[r2SCAN+rVV10] LaCu2Sb2O4Se2 [I4/mmm, #139]: mean Bader basin volume (La) = 17.2 Å³, mean Bader basin volume (Cu) = 12.7 Å³, mean Bader basin volume (Sb) = 18.4 Å³, mean Bader basin volume (O) = 13.1 Å³, mean Bader basin volume (Se) = 25.3 Å³
[r2SCAN] ZrRuSn [P4/nmm, #129]: mean Bader basin volume (Zr) = 15.7 Å³, mean Bader basin volume (Ru) = 19.1 Å³, mean Bader basin volume (Sn) = 26.4 Å³
[r2SCAN] Ba3YB24 [P4/mmm, #123]: mean Bader basin volume (Ba) = 21.6 Å³, mean Bader basin volume (Y) = 15.6 Å³, mean Bader basin volume (B) = 9.2 Å³
[r2SCAN+rVV10] Sr3As4 [Fdd2, #43]: mean Bader basin volume (Sr) = 20.0 Å³, mean Bader basin volume (As) = 34.5 Å³
[r2SCAN] V4InSnC2 [P-6m2, #187]: mean Bader basin volume (V) = 9.9 Å³, mean Bader basin volume (In) = 22.2 Å³, mean Bader basin volume (Sn) = 22.3 Å³, mean Bader basin volume (C) = 11.4 Å³
[r2SCAN] YMg2P2 [P-3m1, #164]: mean Bader basin volume (Y) = 16.4 Å³, mean Bader basin volume (Mg) = 6.2 Å³, mean Bader basin volume (P) = 36.8 Å³
[r2SCAN] Ca3RhIn2 [C2/c, #15]: mean Bader basin volume (Ca) = 16.4 Å³, mean Bader basin volume (Rh) = 30.2 Å³, mean Bader basin volume (In) = 41.3 Å³
[r2SCAN] protonated hexatitanate [C2/m, #12]: mean Bader basin volume (Ti) = 7.1 Å³, mean Bader basin volume (O) = 15.0 Å³, mean Bader basin volume (H) = 2.2 Å³
[r2SCAN] Sr3EuN2Cl2 [Cm]: mean Bader basin volume (Sr) = 18.7 Å³, mean Bader basin volume (Eu) = 20.7 Å³, mean Bader basin volume (N) = 21.3 Å³, mean Bader basin volume (Cl) = 30.5 Å³
[r2SCAN] Ta3Zn4 [I4/mmm, #139]: mean Bader basin volume (Ta) = 17.2 Å³, mean Bader basin volume (Zn) = 14.3 Å³
[r2SCAN] Hf2TiNiCu2Al3 [Amm2, #38]: mean Bader basin volume (Hf) = 14.7 Å³, mean Bader basin volume (Ti) = 11.3 Å³, mean Bader basin volume (Ni) = 24.5 Å³, mean Bader basin volume (Cu) = 22.2 Å³, mean Bader basin volume (Al) = 9.6 Å³
[r2SCAN] GdFe2B2 [I4/mmm]: mean Bader basin volume (Gd) = 15.9 Å³, mean Bader basin volume (Fe) = 10.9 Å³, mean Bader basin volume (B) = 11.9 Å³
[r2SCAN] Sr3Rh3As2 [Pnma, #62]: mean Bader basin volume (Sr) = 19.4 Å³, mean Bader basin volume (Rh) = 26.1 Å³, mean Bader basin volume (As) = 22.1 Å³
[r2SCAN] Ba2In4Ga3Bi [P-4m2, #115]: mean Bader basin volume (Ba) = 29.6 Å³, mean Bader basin volume (In) = 28.5 Å³, mean Bader basin volume (Ga) = 26.0 Å³, mean Bader basin volume (Bi) = 34.5 Å³
[r2SCAN] YCrSe3 [Pnma, #62]: mean Bader basin volume (Y) = 15.4 Å³, mean Bader basin volume (Cr) = 10.6 Å³, mean Bader basin volume (Se) = 27.2 Å³
[r2SCAN] FePt3 [I4/mmm]: mean Bader basin volume (Fe) = 9.6 Å³, mean Bader basin volume (Pt) = 16.4 Å³